{"formula": "Nb2N", "sg": "P-31m", "case": "W migration by the vacancy mechanism, on Nb's site, paired with a vacancy of Nb", "xc": "RPBE on r2SCAN geometries", "remark": "not checked against measurements", "binding energy of the solute–vacancy pair (positive values mean binding) [eV]": 0.21}
{"formula": "amorphous InZnO_x (In/Zn = 1/2)", "case": "In atom (bonded to 5 O; 3.56 Å from the defect) at interstitial H (charge -1; as H on metal; nearest metals Zn at 1.7 Å, Zn at 1.7 Å, Zn at 1.8 Å, Zn at 2.8 Å and In at 3.2 Å)", "xc": "HSE06 on r2SCAN geometries", "remark": "such values missed their lab check, which had only other elements; a learned potential made the glass; it may ionize in a larger cell; usually not the lowest form at this charge", "indium-115 quadrupolar coupling C_Q [MHz]": 142}
{"formula": "dissociation of an isolated TiF4(OH2) molecule into TiF3(OH2) and F⁻ upon capture of a free electron", "xc": "r2SCAN-D4//ωB97X-D3(BJ)", "remark": "not checked against measurements", "thermodynamic energy threshold E_thr at 0 K [eV]": 2.61}
{"formula": "the aqueous reaction HF + SiH3Cl → HCl + SiH3F", "case": "undissociated molecules at 1 mol/L in pure water, no explicit solvent", "xc": "ωB97M-V/SMD//B3LYP-D4", "remark": "checked against only a few measurements; the continuum hydrates HF too weakly", "ΔrG(25 °C) [kJ mol⁻¹]": -26.6, "electronic reaction energy [kJ mol⁻¹]": -22.4}
{"formula": "monoclinic hafnium oxide", "case": "Cu-on-Hf substitution, charge -1, spin 1, about C1 symmetry, nucleus: Cu with 6 O at 1.92 to 2.31 Å, part of the defect and with the most spin", "xc": "r2SCAN on HSE06 geometries", "remark": "transition-metal guests' couplings missed their lab check; the ground state is unsure; the orbital term is left out, and may be large", "axial hyperfine parameter b of copper-63 (A∥ = a_iso + 2b) [MHz]": -12.8}
{"formula": "TS for the homogeneous vapor-phase exchange of ligands that converts RhCl3 and BH3 into RhHCl2 and BH2Cl", "case": "triplet path", "xc": "ωB97X-D3(BJ)", "interatomic distance R(B-Cl) of the incipient bond [Å]": 1.96, "Mayer bond order of the forming B-Cl bond": 0.68}
{"formula": "Ta", "sg": "Im-3m", "case": "Ga on Ta's site", "xc": "r²SCAN", "relaxation volume in a 216-site supercell [Å3]": -2.9, "distance from the point-defect atom to the closest tantalum atom [Å]": 2.87, "Bader charge of the Ga defect atom [e]": -0.76}
{"formula": "coherent epitaxial Pt layer on the clean TiN(111) surface with Ti as the outermost substrate layer", "case": "1 monolayer", "xc": "r2SCAN+rVV10", "remark": "the slab's magnetism may be an artefact", "electron work function [eV]": 4.41, "nearest-neighbour distance between first-layer atoms and substrate Ti atoms [Å]": 2.63, "net atomic charge from Bader analysis, per first-layer atom [e]": -0.71, "absolute value of the Hirshfeld-projected spin moment per atom, top layer [μ_B]": 0.00, "d-band center of the top layer relative to the Fermi level [eV]": -2.79}
{"formula": "4H-silicon carbide", "case": "Nb-on-Si substitution, 4H polytype, quasi-cubic (k) Si site, charge +1", "xc": "PBEsol (partly with r2SCAN force constants) + T-matrix", "remark": "not checked against measurements; the defect's scattering is probably a little low; a weak resonance can come from the cell's size; from a small supercell, whose images affect the defect strongly", "phonon-scattering resonance frequency f_res [THz]": 4.3}
{"formula": "low-density a-InGaZnO4 model with ρ = 4.75 g·cm⁻³", "case": "O atom (bonded to 1 In and 3 Zn; 2.89 Å from the defect) at interstitial H (charge -1; as a hydroxyl; nearest metals Zn at 2.4 Å, Zn at 2.4 Å, Zn at 2.5 Å, Zn at 2.5 Å and Ga at 2.6 Å)", "xc": "LAK on r2SCAN geometries", "remark": "such values missed their lab check; a learned potential made the glass; it may ionize in a larger cell; metals trap two of the electrons, and in HSE06 such forms are almost never as stable as charge +1", "NQCC C_Q for ¹⁷O [MHz]": 0.90}
{"formula": "Ru(cyclo[CH2CHCHCHCHCH])(C6H6) adsorbed on Ru/Si-terminated CsCl-type RuSi(110)", "xc": "rev-vdW-DF2", "Bader net charge Q_ads [e]": -0.75, "ΔΦ (after minus before adsorption) at one adsorbate per 1.7 nm² [eV]": -0.93, "top harmonic vibrational frequency of the adsorbed species [cm^-1]": 3081}
{"formula": "first intermediate in the aqueous cleavage of the Si-O bond of Si(OH)F2-OSiH3 (a cluster model of SiO2) by water (helped by H2PO4⁻)", "case": "3 further explicit waters, etchant at 1 mol/L, associative path; at this point: adduct", "xc": "ωB97M-V/SMD//B3LYP-D4", "Wiberg index of the scissile Si–O bond to the leaving group": 0.70, "intrinsic atomic orbital partial charge on the central silicon atom [e]": 1.98, "charge of the departing O atom in the intrinsic atomic orbital basis [e]": -1.03}